We ran harmonic transition-state theory on RPBE//rev-vdW-DF2 on cleavage of CCC* into C2* and adsorbed carbon on θ-CuAl2(001) terminated by Al (remark: the surface itself rearranges; a much lower path may exist) and found that its log10 k_fwd (s⁻¹) at 200 °C is -1.3, its log10 k_fwd (s⁻¹) at 300 °C is 1.3, its log10 k_fwd (s⁻¹) at 400 °C is 3.0 and its log10 k_b (s⁻¹ per site, unit coverages) at 300 °C is 2.2.
We ran rev-vdW-DF2 on the dissociation of adsorbed CH2NH2 to adsorbed CH2NH and H on Sc/Si-terminated ScSi(010) (unit cell with c < a < b) (remark: not checked against measurements) and found that its Δ_rE for separately adsorbed species is -0.06 eV.
We ran harmonic transition-state theory on optB88-vdW//rev-vdW-DF2 on H2 dissociation (H2* → 2 H*) on Ir(111) with 5.8 preadsorbed CO per nm² (simulation cell of 1.03 nm² in the surface plane) (remark: the same calculation in rev-vdW-DF2 missed its lab check on clean surfaces' barriers; the saddle is mainly another motion than the bond's breaking) and found that its log10 k_fwd (s⁻¹) at 200 °C is 10.4, its log10 k_fwd (s⁻¹) at 300 °C is 10.7, its log10 k_fwd (s⁻¹) at 400 °C is 10.9, its log10 k_b (s⁻¹ per site, unit coverages) at 300 °C is 7.6 and its log10 of the unblocked reaction probability per gas-surface encounter at 300 °C (no blocking by the layer) is -1.2.
We ran optB88-vdW//rev-vdW-DF2 on HCN* → CH* + N* on the Si/Ti-terminated C54-TiSi2(131) surface (lattice parameters a < b < c) (remark: the same calculation in rev-vdW-DF2 missed its lab check; the surface itself rearranges) and found that its E_a from the adsorbed reactant is 0.70 eV.
When the electron-impact fragmentation of SiH2(OH2) gas into the cation SiH(OH2)⁺ and the atomic anion H⁻ is calculated with B2GP-PLYP-D3(BJ)//ωB97X-D3(BJ) (remark: not checked against measurements), the thermodynamic threshold (T = 0 K) is 9.02 eV.
When a Si atom (in a molecule with no bond to the surface; bonded to N and 3 C; one of 2 alike) of intact adsorbed SiMe3(NHSiMe3) on non-crystalline SiO2 carrying 4.1 OH per nm² of surface (at a coverage of 0.69/nm²) is calculated with r2SCAN ΔSCF on r2SCAN+rVV10 geometries (remark: its lab check passed, but had no case like this; one small patch, and a learned potential made the glass; the surface is metastable, as it has a lower form), the Si 2p3/2 binding energy (referenced to the vacuum level of the adsorbate-free surface, calibrated to one measured line) is 105.75 eV, the Si 2p3/2 binding energy shift relative to the substrate peak is -3.11 eV, the initial-state contribution to the Si 2p3/2 core-level shift relative to the substrate peak is -2.72 eV and the core-hole screening contribution to the Si 2p3/2 BE shift relative to the substrate signal is -0.39 eV.
When the reaction O-H* + Hf(MeCp)2Me(OMe) → O-Hf(MeCp)2(OMe)* + CH4 (Hf(MeCp)2Me(OMe) = methoxo(methyl)bis(methylcyclopentadienyl)hafnium) at a full inhibitor layer of butylphosphonic acid (bound by BuPO3H2 + OH* → PC4H10O3* + H2O; 3.3 per nm²) on non-crystalline HfO2 with 6.7 surface OH groups per square nanometer (supercell area 1.19 nm², p_gas = 10 Pa) is calculated with transition-state theory on rev-vdW-DF2//r2SCAN+rVV10 (remark: not checked against measurements; a spectator ligand has slipped on or left its metal; an unconfirmed saddle; one patch of a glass that a learned potential made; with estimated vibrations), the common logarithm of the forward reaction rate coefficient (per second, from the adsorbed state) at 250 °C is -14.2.
When Hf0.5Zr0.5O2 (Pca2₁) doped with Ce at 6.25% of the cation sublattice ((111) epitaxial film, biaxial strain of +2%, alloy modelled by one Hf15Zr15Ce2O64 SQS, spatially uniform switching via a tetragonal structure) is calculated with DFT (LDA) (remark: the same calculation in r2SCAN+rVV10 missed its lab check; the tetragonal structure is distorted; real films switch at far lower fields), the E_c (intrinsic, max. path slope, forward) is 10.0 MV/cm and the E_c,int from the path's maximum slope, backward direction is 9.1 MV/cm.
We ran B2GP-PLYP-D3(BJ)//ωB97X-D3(BJ) on the unimolecular gas-phase decomposition of PH2(SiH3) to PH2 + SiH3 (remark: not checked against measurements) and found that its D_0 is 2.95 eV.
We ran B3LYP-D4/C-PCM with no outer waters on the aqueous [YF(H2O)7]²⁺ ion (dodecahedral ligand environment, total spin 0) and found that its distance from the most positive H to its bonded O atom is 0.970 Å, its vibrational ZPE is 443.3 kJ/mol and its coordination number of yttrium is 8.
We ran PBE0-D3(BJ)//ωB97X-D3(BJ) on the unimolecular gas-phase decomposition of ZnH(OH) to ZnH + OH (remark: not checked against measurements) and found that its D_0 is 4.18 eV.
When the reaction MeSH → SMe* + H* (by S-H scission; MeSH = methanethiol) on pristine Mo(110) (supercell area 1.12 nm², p_gas = 10 Pa) is calculated with transition-state theory on optB88-vdW//r2SCAN+rVV10 (remark: r2SCAN+rVV10 missed its lab check on sticking probabilities; with estimated vibrations), the common logarithm of the forward reaction rate coefficient (per second, from the adsorbed state) at 250 °C is 11.7.
We ran a collision-limit estimate on r2SCAN-D4//PBE0-D3(BJ) on the gas-phase reaction ZrF(OMe)3 → ZrF(OMe)2 + OMe (remark: not checked against measurements) and found that its maximum possible log10 k∞ at 200 °C, k∞ in s⁻¹ is -29.7, its maximum possible log10 k∞ at 300 °C, k∞ in s⁻¹ is -21.0 and its maximum possible log10 k∞ at 400 °C, k∞ in s⁻¹ is -14.8.
When one H2 molecule in amorphous phase of InGaZnO4 (site of lowest insertion energy in one supercell, nearest atom of the unperturbed glass 2.01 Å from its center, tightest contact H–Zn 2.00 Å) is calculated with rev-vdW-DF2 on r2SCAN+rVV10 geometries (remark: not checked against measurements; a learned potential made the glass; for the intact gas, which may also react with the glass), the binding energy of the dissolved species in the host (free gas as zero, negative if bound) is 0.13 eV.
When a free-standing (111) nanofilm (thickness 0.54 nm) of rhodium monosilicide (RhSi) in P213 (Rh-terminated upper face with the next Si layer 0.81 Å below the cut, dissimilar lower face, 8 atomic layers, I ∥ [10-1] at 300 K) is calculated with PBEsol + non-self-consistent spin-orbit coupling on rescaled r2SCAN geometries (remark: not checked against measurements), the ballistic conductance normalised to width is 2.54 G₀/nm, the area-normalized ballistic conductance is 0.365 ×10¹⁵ S/m², the ballistic conductance per unit area normalised by its bulk value is 3.69 and the CRTA conductivity divided by the bulk value at identical τ is 2.39.
We ran rev-vdW-DF2 on r2SCAN+rVV10 geometries on the reaction Si-Si + HF → Si-F + H-Si of one molecule with one Si-Si bond in a-SiC:H (42 at.% H, Si40C44H60) (at a representative 2.21 Å Si–Si bond, attacked Si coordinated by 1 H, 2 C and 1 Si, leaving Si by 3 C and 1 Si at 88°, 100° and 115° to the bond) (remark: the same calculation in r2SCAN+rVV10 missed its lab check on reaction energies; the glass is a bond-switching model; other bonds change too; the attacked bond doesn't fully break) and found that its energy of reaction from the separated gas molecule and glass, negative when energetically favored is 0.05 eV.